an antiparallel bilayer of Sb2Te3 sliding from AbCaB CbAcB to AbCaB AcBaC stacking, sites lettered from the bottom, anions in capitals; r2SCAN+rVV10 (remark: not checked against measurements); 2D stiffness coefficient C11 of a single layer: 67.8 N/m; 2D stiffness coefficient C12 of a single layer: 17.3 N/m